| compound | symmetry | case | functional | remark | specific surface energy [J/m2] |
|---|---|---|---|---|---|
| (101)-oriented chalcopyrite zinc germanium phosphide surface | I-42d, #122 | - | r²SCAN | - | 0.94 |
| (001)-oriented YZrSb surface | I4/mmm, #139 | - | r²SCAN | - | 0.88 |
| LiBiSiO4 | Pnma | (010) surface | r²SCAN | may be polar | 0.88 |
| (103)-oriented CuCd2AlS4 surface | I-4, #82 | - | r²SCAN | - | 0.63 |
| (110)-oriented Cu6TaNbS8 surface | P-4m2, #115 | - | r²SCAN | - | 0.49 |
| (010)-oriented ZrRhCu surface | Cmcm, #63 | - | PBEsol | - | 1.87 |
| (118)-oriented YRhGa3Ge surface | I4mm, #107 | - | r²SCAN | - | 1.11 |
| (11-20)-oriented hexagonal gadolinium indate surface | - | - | r²SCAN | - | 0.98 |